RPBE gives C_i at the 52.2° Σ75 (3 -4 0)/(2 -11 10) asymmetric GB in NiAl (CsCl type) (rank 35 among 108 sites, lowest MLIP energy first, solute density 0.81 nm⁻²) (remark: not checked against measurements; may depend on the cell's size) a segregation energy with the solute's ground-state site in bulk NiAl taken as zero (negative when bound) of -1.03 eV.